{"formula": "tetragonal GaAlNP", "sg": "No. 115", "case": "Al-site Pb, 1 in 8", "xc": "r²SCAN", "density of states within about 0.4 eV of the Fermi level [states/eV per atom]": 0.063}